HfSnGe2O8 (No. 8); HSE; lowest Γ-point phonon frequency excluding acoustic modes (imaginary reported as negative) 90.96 cm⁻¹
KAgC2 (P4/mmm), -2.25% biaxial strain in the (110) plane; r²SCAN; energy difference ΔE with respect to the unstrained lattice 13.92 meV/atom; avg. in-plane stress (+ = tension) -4.413 GPa
Sr2FeAuP2 (No. 187); HSE (remark: not the ground state; doubtful: the run may have ended in a false, metastable or unconverged electronic or spin state); lowest Γ-point phonon frequency excluding acoustic modes (imaginary reported as negative) -240.2 cm⁻¹
GaAl2P2N (No. 44); PET-OMAD-S (machine-learned potential); V/N 16.7 Å3/atom
Ni2Co3Pd (P-6m2), -1.5% biaxial strain in the (11-20) plane, other dimensions held; r2SCAN+rVV10; magnetic moment 1.24 μB/atom
SrBaNI (P-3m1); GGA-PBEsol; elastic constant C33 84.19 GPa; elastic constant C44 22.63 GPa; polycrystalline Poisson's ratio ν (Hill average) 0.279; longitudinal wave velocity of the polycrystalline aggregate 3.694 km s⁻¹; transverse wave speed cT in a polycrystalline solid 2.046 km s⁻¹; Debye temperature from elastic constants 222.8 K
Fe2RuZn3 (No. 123), on the lattice of Fe2RuAl3; r²SCAN (remark: doubtful: it relaxed to a cell whose proportions differ from the given one's by over 8%); magnetic moment 1.01 μB/atom
copper(II) aluminate spinel; r²SCAN (remark: doubtful: the cell's symmetry or starting geometry may have kept it from a lower structure); volumetric mass density 4.585 g/cm^3 [experimental value: density 4.55 g/cm³ (spinel, X-ray density)]
elpasolite Cs2KScCl6 (No. 225); PET-OMat-S (machine-learned potential); formation energy per atom -2.27 eV/atom
NbMo2C2 (No. 166); HSE; formation energy per atom -0.30 eV/atom
LaYMo2N6 (No. 38), -0.75% biaxial strain in the (010) plane; SevenNet-0 (machine-learned potential); V/N 14.5 Å3/atom
SnGeSi6 (No. 6), +1.5% shear strain between [100] and [001]; GGA-PBEsol (remark: without LO-TO splitting); highest Γ-point phonon frequency 491 cm⁻¹